First-principles data

Q: What does r2SCAN ΔSCF on r2SCAN+rVV10 geometries give for a surface Ti atom (bonded to 5 N, and to S of the adsorbate; 0.1 Å below the adsorbate-free surface's top heavy atom) beside intact adsorbed thiophene on clean TiN(100) surface (surface concentration Γ = 0.86 nm⁻²) (remark: its lab check passed, but had no case like this; its calibration, in a metal, may not carry over)?
A: The Ti 2p3/2 binding energy (referenced to the Fermi level, calibrated to one measured line) is 454.86 eV.